Calculated properties

formula  space group  functional  result  observed
Sc(SeO₃)(OH)  P1̄  r²SCAN shifted to the HSE06 gap  refractive index at 589 nm (at 23° from b) 1.82; refractive index at 589 nm (at 22° from c) 1.82; refractive index at 589 nm (at 3° from a) 1.90  -
SrSc2Te4  Pnma  r²SCAN+rVV10 shifted to the HSE06 gap  refractive index at 589 nm (along a) 3.68; refractive index at 589 nm (along b) 3.95; refractive index at 589 nm (along c) 3.94  -
Pb3Sb8S15  C2/c  r²SCAN+rVV10 shifted to the HSE06 gap  refractive index at 589 nm (at 16° from c) 3.27; refractive index at 589 nm (at 21° from a) 3.79; refractive index at 589 nm (along b) 3.89  -
Sr2GaRuO6  C2/m  r²SCAN shifted to the HSE06 gap  refractive index at 589 nm (nearly perpendicular to the bc plane) 2.52; refractive index at 589 nm (at 41° from c) 2.53; refractive index at 589 nm (at 41° from b) 2.59  -
indium sesquioxide  C2/m  r²SCAN shifted to the HSE06 gap  refractive index at 589 nm (at 30° from a) 2.08; refractive index at 589 nm (along b) 2.09; refractive index at 589 nm (at 14° from c) 2.09  In2O3 (Ia-3): refractive index 1.95 (at 1250 nm)
Tl2YBiSe4  P2/m  r²SCAN shifted to the HSE06 gap + SOC  refractive index at 589 nm (along b) 4.30; refractive index at 589 nm (at 30° from c) 4.49; refractive index at 589 nm (at 12° from a) 4.47  -
In₂AlCrS₆  C2/c  r²SCAN shifted to the HSE06 gap  refractive index at 589 nm (at 13° from a) 2.77; refractive index at 589 nm (at 22° from c) 2.86; refractive index at 589 nm (along b) 2.88  -
Mg30NiAlO32  P4/mmm  r²SCAN+U shifted to the HSE06 gap  refractive index at 589 nm (across c) 1.72; refractive index at 589 nm (along c) 1.73  -
Cs₃CaGe₂Br₉  P3̄m1  r²SCAN+rVV10 shifted to the HSE06 gap  refractive index at 589 nm (across c) 2.24; refractive index at 589 nm (along c) 2.22  -
bismuth trisulfide  C2/m  r²SCAN+rVV10 shifted to the HSE06 gap  refractive index at 589 nm (along b) 4.22; refractive index at 589 nm (perpendicular to the ab plane) 4.28; refractive index at 589 nm (along a) 4.46  -
Nb₃BrCl₇  Cm  r²SCAN+rVV10 shifted to the HSE06 gap  refractive index at 589 nm (along b) 2.17; refractive index at 589 nm (at 16° from c) 2.17; refractive index at 589 nm (at 26° from a) 2.29  -
Na₂Sc₂MoO₆  C2/m  r²SCAN+U shifted to the HSE06 gap  refractive index at 589 nm (at 6° from c) 1.89; refractive index at 589 nm (nearly perpendicular to the bc plane) 2.09; refractive index at 589 nm (along b) 2.31  -